1. TiNi₆Zn (P4/mmm, tetragonal), compare: mixture: LDA computed Eg (LDA) 0.00 eV
2. Cr₃GaN (P-4m2, tetragonal), compare: elements: LDA computed Eg (LDA) 0.00 eV
3. Zr₂CuSb₃ (P-4m2, tetragonal), compare: mixture: LDA computed Eg (LDA) 0.00 eV
4. lithium potassium sulfate (Pna2₁, orthorhombic), compare: mixture: LDA computed Eg (LDA) 5.64 eV
5. Nb₃SiC (Cmcm, orthorhombic), compare: mixture: LDA computed Eg (LDA) 0.00 eV
6. In₃Se₄ (R-3m, rhombohedral), compare: mixture: LDA computed Eg (LDA) 0.00 eV [lab value: In3Se4 (phase not stated): optical gap 0.55 eV (approximate, self-doped n-type)]